DFT results

formula  symmetry  theory  remark  energy of mixing from BP and AlP in the F-43m structure [meV/atom]
AlB₃P₄  P4̄3m  DFT (PBE)  doubtful: it includes the strain energy of another functional's geometry  257.6